Task: estimate the ωB97M-V//ωB97X-D3(BJ) result for the gas-phase dissociative ionization e⁻ + Ti(GeH3)(NMe2)3 → Ti(NMe2)3 + GeH3⁺ + 2 e⁻ (remark: not checked against measurements).
Answer: thermochemical threshold energy at 0 K 10.26 eV

Q: What does r2SCAN-D4//ωB97X-D3(BJ) give for the gas-phase dissociative ionization e⁻ + Pd(OH)(hfac) → Pd(OH)⁺ + hfac + 2 e⁻ (hfac: hexafluoroacetylacetonato) (remark: not checked against measurements)?
A: The thermochemical threshold energy at 0 K is 12.13 eV.

Q: What does B2GP-PLYP-D3(BJ)//ωB97X-D3(BJ) give for the gas-phase dissociative ionization e⁻ + SbCl2(NEtMe) → SbCl(NEtMe)⁺ + Cl + 2 e⁻ (remark: not checked against measurements)?
A: The thermochemical threshold energy at 0 K is 10.07 eV.

Task: estimate the r2SCAN-D4//ωB97X-D3(BJ) result for the gas-phase dissociative ionization e⁻ + SnMe(NMe2)3 → SnMe(NMe2)2 + NMe2⁺ (rearranged) + 2 e⁻ (remark: not checked against measurements).
Answer: thermochemical threshold energy at 0 K 8.08 eV

Q: What does CCSD(T)//ωB97X-D3(BJ) give for the gas-phase dissociative ionization e⁻ + NbCl4(SMe) → NbCl3(SMe)⁺ + Cl + 2 e⁻ (remark: not checked against measurements; some of this molecule's thresholds have a large triples correction)?
A: The thermochemical threshold energy at 0 K is 10.41 eV.

Task: estimate the B2GP-PLYP-D3(BJ)//ωB97X-D3(BJ) result for the gas-phase dissociative ionization e⁻ + CoCp(thf) → CoCp⁺ + THF + 2 e⁻ (thf: tetrahydrofuran) (remark: not checked against measurements).
Answer: thermochemical threshold energy at 0 K 8.23 eV

Q: What does CCSD(T)//ωB97X-D3(BJ) give for the gas-phase dissociative electron attachment e⁻ + Nb(vinyl)Cl4 → NbCl4⁻ + C2H3 (remark: not checked against measurements; some of this molecule's thresholds have a large triples correction)?
A: The thermochemical threshold energy at 0 K is -0.51 eV.

Task: estimate the B2GP-PLYP-D3(BJ)//ωB97X-D3(BJ) result for the gas-phase ion-pair formation e⁻ + Co(CO)2(NO)(py) → Co(CO)(NO)(py)⁻ + CO⁺ + e⁻ (py: pyridine) (remark: not checked against measurements; the double hybrid and the other functionals disagree).
Answer: thermochemical threshold energy at 0 K 15.33 eV